{"compound": "hexagonal Zr5Sn3S", "space_group": "P63/mcm", "method": "HSE06", "density of states within about 0.4 eV of the Fermi energy [states/eV per atom]": 0.370}
{"compound": "hexagonal Ti3Cu4Si2", "space_group": "P-62m", "system": "neutral antisite Ti on the Cu sublattice (12-fold site), 27 atoms/cell", "method": "PBEsol", "density of states within about 0.4 eV of the Fermi energy [states/eV per atom]": 0.619}
{"compound": "monoclinic Fe3Co3NiPt", "space_group": "C2/m", "method": "EAM (force field)", "modulus of rigidity (Hill average) [GPa]": 48.19, "polycrystalline Young's modulus (Hill) [GPa]": 131.8, "frequency of the highest optical mode at Γ in the computed cell [cm^-1]": 295.2, "formation energy referenced to the Fmmm phases of Fe3Co3Ni2 and Fe3Co3Pt2 [meV per atom]": 3.698, "polycrystalline Poisson's ratio ν (Hill average)": 0.368, "aggregate compressional wave velocity VP [km s⁻¹]": 4.613}
{"compound": "hexagonal Hf3Zr3CoIn2", "space_group": "P-62m", "method": "r2SCAN", "density of states within about 0.4 eV of the Fermi energy [states/eV per atom]": 0.963, "formation energy referenced to the P-62m phases of Zr6CoIn2 and Hf6CoIn2 [meV per atom]": 32.19}
{"compound": "tetragonal TiMoCo3Pt3", "space_group": "P-4m2", "method": "r2SCAN", "density of states within about 0.4 eV of the Fermi energy [states/eV per atom]": 0.705, "spin polarization P close to the Fermi level [%]": -26.42, "largest local magnetic moment (spin contribution) [μB]": 1.812}
{"compound": "Ti2SiMoC4", "space_group": "P3m1", "system": "Sb substituting for Si (site 1 of 2), 1 in 6", "method": "vdW-DF2", "density of states within about 0.4 eV of the Fermi energy [states/eV per atom]": 0.417}
{"compound": "rhombohedral Zr2Ti2CrN5", "space_group": "R3m", "system": "neutral Zr vacancy (site 2 of 2), 40 atoms/cell", "method": "r2SCAN", "mean outward NN displacement Δr around the defect [angstrom]": 0.072, "maximum displacement of a host atom from its unrelaxed position [angstrom]": 0.093}
{"compound": "orthorhombic YGeBi", "space_group": "Cmcm", "system": "(001) face, thickness t = 6.2 Å", "method": "vdW-DF-cx", "remark": "doubtful: it includes the strain energy of another functional's geometry", "surface formation energy [J/m2]": 1.04}
{"compound": "HfTi2Sb", "space_group": "Cmcm", "system": "(001) surface, 7.8 Å film", "method": "HSE06", "density of states within about 0.2 eV of the Fermi energy [states/eV per atom]": 0.803}
{"compound": "tetragonal ZrSiO4 (zirconium(IV) silicate)", "space_group": "I41/amd", "system": "Cd dopant on a Si site, 1/6 substitution", "method": "TM", "total spin magnetic moment of the cell [μB]": 1.999, "largest local magnetic moment (spin contribution) [μB]": 0.433}
{"compound": "tetragonal YBiNb2O8", "space_group": "I-4", "method": "SCAN+rVV10", "remark": "doubtful: it includes the strain energy of another functional's geometry", "formation energy referenced to the I41/a phases of BiNbO4 and YNbO4 [meV per atom]": 4.064}
{"compound": "triclinic Hf2Nb2Ta3TiC8", "space_group": "P1", "method": "MACE-MPA-0 (machine-learned potential)", "formation energy from the elements [eV per atom]": -0.79}
{"compound": "Cr2AlC", "space_group": "R-3m", "system": "(11-20) surface, 7.0 Å film", "method": "PBEsol", "density of states within about 0.2 eV of the Fermi energy [states/eV per atom]": 0.855, "spin polarization P close to the Fermi level [%]": 18.02, "largest local magnetic moment (spin contribution) [μB]": 2.064}
{"compound": "monoclinic CsAlSe2", "space_group": "C2/c", "system": "(001) face, thickness t = 11.1 Å", "method": "r2SCAN", "surface formation energy [J/m2]": 0.46}
{"compound": "LiAlTe2", "space_group": "I-42d", "system": "(110) surface, 11.2 Å film", "method": "LAK", "remark": "doubtful: it includes the strain energy of another functional's geometry", "surface formation energy [J/m2]": 0.42}
{"compound": "triclinic In7GaSe6S2", "space_group": "P1", "system": "neutral In vacancy (site 4 of 7), 32-atom cell, chemical potentials of the pure elements", "method": "r²SCAN+rVV10", "formation energy E_f [eV]": 2.63}
{"compound": "Y2HfGa2", "space_group": "P4/mbm", "system": "(100) surface, 7.3 Å film", "method": "r²SCAN+SOC", "density of states within about 0.2 eV of the Fermi energy [states/eV per atom]": 0.944}
{"compound": "monoclinic Nb2Al3", "space_group": "C2/m", "system": "(110) face, thickness t = 9.7 Å", "method": "optB86b-vdW", "remark": "doubtful: it includes the strain energy of another functional's geometry", "surface formation energy [J/m2]": 2.42}
{"compound": "ScTe", "space_group": "P63/mmc", "method": "r2SCAN", "density of states within about 0.4 eV of the Fermi energy [states/eV per atom]": 0.660}
{"compound": "triclinic Hf7ZrN8", "space_group": "P-1", "method": "rev-vdW-DF2", "density of states within about 0.4 eV of the Fermi energy [states/eV per atom]": 0.308}
{"compound": "orthorhombic WMn2Si", "space_group": "Cmmm", "method": "PBEsol+DMFT", "largest local d moment surviving at long times in the paramagnet [μB]": 0.137, "largest instantaneous d-shell magnetic moment [μB]": 1.809, "quasiparticle mass enhancement": 1.255}
{"compound": "tetragonal CaRhAsF", "space_group": "P4/nmm", "system": "neutral Ca vacancy, 32-atom cell, chemical potentials of the pure elements", "method": "SevenNet-l3i5 (machine-learned potential)", "formation energy E_f [eV]": 1.87}
{"compound": "trigonal Sn2GeBr6", "space_group": "P-31m", "method": "G0W0+BSE", "real part of the complex refractive index at 589 nm with excitonic effects": 2.500}
{"compound": "monoclinic RbInP", "space_group": "C2/m", "system": "(010) face, thickness t = 10.4 Å", "method": "optPBE-vdW", "remark": "doubtful: it includes the strain energy of another functional's geometry", "surface formation energy [J/m2]": 0.54}